GaSF (P3m1), ultrathin sheet, 4 layers
functional: TASK
remark: doubtful
work function φ: 2.27 eV

(110) Pt3Si surface (C2/m), 13.6 Å film
functional: r2SCAN+SOC
work function φ: 5.41 eV